According to r²SCAN+rVV10, ZrGeO$_4$(010) surface (space group P2$_1$/c, #14) (d$_{slab}$ = 9.3 Å) has an ionization energy of 7.93 eV.
At the DFT-r2SCAN level, substitutional Co on the Ni site in Ni$_6$CuIn$_5$ (space group P$\bar{6}$m2, #187) (substituted fraction x = 1/18) shows an a of 5.173 Å, a unit-cell parameter c of 8.485 Å, an average bond length at the dopant site (10 nearest neighbors) of 2.579 Å and a volume change per atom of -0.064 %.
At the PET-OMat-S (machine-learned potential) level, Zr$_2$Ag$_3$ (space group P4/nmm, #129) shows a VRH shear modulus G of 39.68 GPa, a modulus of elasticity (Hill average) of 105.6 GPa, a single-crystal elastic constant C11 of 125.9 GPa, a single-crystal elastic constant C12 of 101.5 GPa, a single-crystal elastic constant C13 of 81.88 GPa and a single-crystal elastic constant C33 of 153.4 GPa.
According to r²SCAN+D3(BJ), a sheet of Mo5S7SeTe2 (space group Cm) (1 layer) (remark: doubtful) has an ionization energy of 5.69 eV.
At the DFT-PBEsol level, Ru$_2$Al$_3$ (space group Fmmm, #69) shows a mean atomic volume of 13.5 Å3/atom.
According to DFT-HSE06, La$_2$Ir$_2$Cu (space group C2/m, #12) has an electronic density of states near the Fermi level (within about 0.4 eV) of 0.455 states/eV per atom.
At the DFT-HSE06 level, the (10-10) surface of Ta3Nb3Pt2 (space group R32) (10.5 Å film) shows an electronic density of states near the Fermi level (within about 0.2 eV) of 0.731 states/eV per atom.
At the DFT-PBEsol level, Cs$_4$HgP$_2$ (space group R$\bar{3}$m, #166) shows a lowest ω$_{opt}$(Γ) (< 0 if imaginary) of 31.78 cm-1.
According to DFT-r2SCAN, substitutional F on the O site (next to 2 Cu) in Ba$_2$CuO$_3$ (space group Immm, #71) (substituted fraction x = 1/15) has an energy of substitution of -1.78 eV.
At the HSE12s level, substitutional Br on the Te site (4-fold site) in Cr$_4$VTe$_8$ (space group P$\bar{3}$m1, #164) (substituted fraction x = 1/16) shows a total magnetization of the cell of 28.2 μB and a maximum atom-resolved spin moment of 3.644 μB.
At the GAM level, CaAl$_2$Te$_4$ (space group P4/nbm, #125) shows an enthalpy of formation of -0.31 eV atom⁻¹.
According to DFT-PBEsol, Mn substituting for Ir in IrCo2Al3 (space group P4/mmm) (1 in 4) has an electronic density of states near the Fermi level (within about 0.4 eV) of 0.466 states/eV per atom, a degree of spin polarisation around E$_F$ of -25.72 %, a total magnetization of the cell of 0.887 μB and a maximum atom-resolved spin moment of 1.624 μB.